Simulation summary

With r²SCAN, we obtain for a vanadium-for-silicon substitution paired with a phosphorus-for-silicon substitution in 4H-carborundum (ground-state configuration in each charge state) (remark: not checked against measurements) a relaxation volume (charge 0) of 3.2 Å³, a slope of the formation energy with tensile biaxial strain in the (001) plane (charge 0) of -121 meV/%, a slope of the formation energy with tensile strain under uniaxial stress along [100] (charge 0, minimum over orientations) of -64 meV/% and a slope of the formation energy with tensile strain under uniaxial stress along [100] (charge 0, maximum over orientations) of -37 meV/%.

With HSE, we obtain for the adjacent Mn_W–O_Se complex in free-standing monolayer 2H-WSe₂ (remark: a hybrid suits the metal reservoir poorly; a lower bound, as the guest's own compounds aren't counted; not checked against measurements) a formation energy when neutral (W-rich, with Mn from α-Mn and O from O2 gas) of -0.56 eV and a formation energy when neutral (Se-rich, with Mn from α-Mn and O from O2 gas) of -1.53 eV.

With ωB97M-V//r2SCAN+rVV10, we obtain for the reaction GaCH3(g) + H* → GaH(CH3)* (insertion in a surface bond) at a surface N atom on H-covered AlN(000-1) (H on three top atoms in four, 1.00 nm² cell) (remark: not checked against measurements) an activation barrier (from the adsorbed state) of 1.36 eV, a transition-state energy (relative to the separated reactants) of 0.19 eV and a reverse barrier of 1.60 eV.

Calculations on a tungsten-for-hafnium substitution paired with a tin-for-hafnium substitution (WHf–SnHf) in monoclinic hafnium(IV) oxide in P2₁/c (charge 0, spin 1, about C1 symmetry, nucleus: Hf with 7 O at 2.04 to 2.25 Å, 3.41 Å from the atom with the most spin) with r2SCAN on HSE06 geometries yield a net spin on the atom (in its Voronoi cell) of 0.004 electrons.

With PBEsol ΔSCF on r2SCAN geometries, we obtain for an yttrium-for-hafnium substitution paired with a phosphorus-for-silicon substitution (YHf–PSi) in hafnium(IV) silicate in I4₁/amd (charge -2, atom: O with 1 P at 1.57 Å, 1 Y at 2.25 Å and 1 Hf at 2.26 Å, 1.5 Å from the defect) (remark: such values missed their lab check) a core-level O 1s binding-energy shift (relative to the perfect crystal) of -0.54 eV.

With harmonic transition-state theory on r2SCAN+rVV10//rev-vdW-DF2, we obtain for the elementary step Ir(CH₂CHCH₂)₃* + O* ⟶ Ir(CH₂CHCH₂)₂(CH₂CCH₂)* + OH* on O-precovered Ir(211) at 7.7 O per nm² (1.82 nm² surface supercell) (remark: the same calculation in rev-vdW-DF2 missed its lab check on clean surfaces' barriers; the surface itself rearranges; the layer rearranges into a higher form than its reference, and a lower one may exist; may be too fast, as any rise to the separated fragments isn't counted) a log10 of the forward rate constant in s⁻¹ (200 °C, per site at unit coverages) of 9.6, a log10 of the forward rate constant in s⁻¹ (300 °C, per site at unit coverages) of 9.8 and a log10 of the forward rate constant in s⁻¹ (400 °C, per site at unit coverages) of 10.0.

With binary-encounter-Bethe (BEB) theory on G0W0 levels//ωB97X-D3(BJ), we obtain for gaseous YMe (name: methylyttrium) (remark: not checked against measurements) an electron-impact ionization rate coefficient (Maxwellian electrons, kT = 2 eV) of 3.5e-15 m³/s, an electron-impact ionization rate coefficient (Maxwellian electrons, kT = 3 eV) of 1.3e-14 m³/s, an electron-impact ionization rate coefficient (Maxwellian electrons, kT = 5 eV) of 4.3e-14 m³/s and an electron-impact ionization rate coefficient (Maxwellian electrons, kT = 10 eV) of 1.3e-13 m³/s.

With ωB97X-D3(BJ), we obtain for the gas-phase protolysis TaH2(NH2)Cp2 + NH3 → TaH(NH2)2Cp2 + H2 an activation entropy at 298 K and 1 bar (from separated reactants, singlet path) of -145.0 J/(mol K) and a zero-point contribution to the activation enthalpy (from separated reactants, singlet path) of -8.0 kJ/mol.

Calculations on the F-decorated N vacancy close to the interface of Si₂N₂O on Si(001) (Si side of interface 1, d = 0.2 Å) with HISS (remark: one site in one model; not checked against measurements) yield a binding energy (positive if bound) relative to a free F atom (charge 0 before and after) of 5.29 eV, a binding energy (positive if bound) relative to a free F atom (charge -1 before and after) of 4.17 eV and a binding energy (positive if bound) relative to a free F atom (Fermi level at the CBM of Si) of 4.96 eV.

Calculations on the gas-phase reaction Y(SiH3)Cl2 → YCl2 + SiH3 with a collision-limit estimate on r2SCAN-D4//PBE0-D3(BJ) (remark: not checked against measurements) yield a log10 of an upper bound on the high-pressure rate constant in s⁻¹ (400 °C) of 0.0.

With r2SCAN+rVV10, we obtain for the etch step (*Si)3Si(OH) + H2O(g) + NH3(g) → (*Si)2Si(OH)2 + *SiH + NH3(g) (H2O breaking the Si-Si back bond, with NH3 as the proton's relay) on Si(111), with one H on each top Si atom (1.15 nm² cell) a zero-point correction to the co-adsorption energy of both molecules before reaction of 0.18 eV and a zero-point correction to the reaction energy (from the separated reactants to the separated products) of 0.03 eV.

Calculations on N₂ on the fluorinated rutile SnO₂(110) surface carrying 4.7 terminal and 4.7 bridging F atoms per nm² (adsorbed as the whole molecule, 0.78 per square nanometre) with ωB97M-V//r2SCAN+rVV10 (remark: not checked against measurements; depends on the slab's thickness) yield an adsorption energy (negative if bound) of -0.17 eV.